Calculated properties

DFT (r2SCAN) predicts that the (110) surface plane of cubic CeS (cerium monosulfide) (Fm3̄m) (16.1 Å film) has a work function φ of 2.4 eV. In the lab, CeS (phase not stated) shows a work function of 3.95 eV (1700 K, thermionic emission).
PET-MAD-S 1.6 (machine-learned potential) gives CdSnSbBi (R3m) a lowest q = 0 optical phonon frequency ν_opt (minus sign if imaginary) of 29.44 cm^-1.
MACE-MPA-0 (machine-learned potential) predicts that monoclinic Cr₃Se₄ has an atomic volume of 20 Å^3/atom.
DFT-PBE predicts that tetragonal HfSiO (P4/nmm) has an atomic volume of 13 Å^3/atom.
DFT-PBE gives the (100) surface of MnP-type WP (Pnma) (11.5 Å film) a γ_surf of 2.2 J/m².
DFT-PBEsol predicts that the neutral barium vacancy in rhombohedral BaPtZnGa (R3m) (32-atom cell) (remark: doubtful) has an electronic density of states near the Fermi level (within about 0.4 eV) of 0.455 states/eV per atom.
DFT-PBE predicts that a neutral Ta-on-Sn antisite in Ta6SnPb (Pm-3) (32-atom cell, from the pure elements) (remark: doubtful: it includes the strain energy of another functional's geometry) has an energy of formation of -0.9 eV.
RPBE gives the neutral tellurium vacancy (next to 3 Ta) in hexagonal TaWTe₄ (P6̄m2) (24-atom cell) (remark: doubtful) an electronic density of states near the Fermi level (within about 0.4 eV) of 0.380 states/eV per atom.
revPBE predicts that the (001) B1 tantalum(IV) carbide surface (9.0 Å film) has an electronic density of states near the Fermi level (within about 0.2 eV) of 0.317 states/eV per atom.
DFT-PBE predicts that orthorhombic LuYB₈ (Pmc2₁) has an electronic density of states near the Fermi level (within about 0.4 eV) of 0.107 states/eV per atom.
HSEsol gives the (010) monoclinic ScCu₂InO₄ surface (C2/m) (8.1 Å film) an E_vac − E_VBM of 5.2 eV.
DFT-PBEsol gives neutral hydrogen at an interstitial site in rhombohedral Hf₃Si₃N₈ (R3) (28-atom cell) (remark: doubtful) a net μ_spin per cell of 0.209 μB and a largest on-site spin moment of 0.030 μB.
DFT-PBE predicts that a neutral Cu vacancy (2-fold site) in Cu4O3 (I41/amd) (28-atom cell) has an electronic density of states near the Fermi level (within about 0.4 eV) of 0.456 states/eV per atom, a spin polarization P close to the Fermi level of 5.19 % and a largest on-site spin moment of 0.414 μB.
SCAN gives the (010) monoclinic Na₂Zn₂S₃ surface (P2₁/c) (7.1 Å film) an electron affinity (EA) of 2.1 eV.
DFT (LDA) gives the (110) surface of CoNiSi4 (I41/amd) (7.6 Å film) a work function φ of 5.2 eV.
DFT-PBE predicts that a thin film exposing the (110) face of Ta (elemental tantalum) (about 14 Å thick, with Ti for the outermost Ta) has a magnetization M of 0.3 Bohr magnetons per atom.
DFT (r2SCAN) gives tetragonal IrCoCdSi (P4mm) a magnetization M of 0.2 Bohr magnetons per atom.
DFT-PBEsol gives the neutral mercury vacancy (next to 3 S and 1 Se) in monoclinic Hg₂Zn₃S₂Se₃ (Cm) (30-atom cell, from the pure elements) an energy of formation of 1.9 eV.
DFT (LDA) predicts that the (010) monoclinic ordered Sn₀.₅Ge₀.₅S surface (Cm) (3.9 Å film) has a γ_surf of 0.3 J/m².
PET-OMat-S (machine-learned potential) gives monoclinic ordered Sc₀.₈Ga₀.₂N (C2/m) (remark: without LO-TO splitting) a highest phonon wavenumber at q = 0 (without LO–TO splitting) of 603 cm^-1.
PET-OMAD-S (machine-learned potential) gives the (112̄0) rhombohedral GaAlAsSb surface (R3m) (4.2 Å film) a γ_surf of 0.5 J/m².
DFT (LDA) predicts that a sheet of MoSeTe (R3m) (1 layer) (remark: doubtful) has an E_vac − E_VBM of 5.6 eV.
DFT (r2SCAN) predicts that silver replacing indium in hexagonal InAu₂Bi (P6̄m2) (12.5% Ag) has an electronic density of states near the Fermi level (within about 0.4 eV) of 0.302 states/eV per atom.
SevenNet-0 (machine-learned potential) predicts that the (100) surface of LaNi2B2C (I4/mmm) (5.7 Å film) has a γ_surf of 1.3 J/m².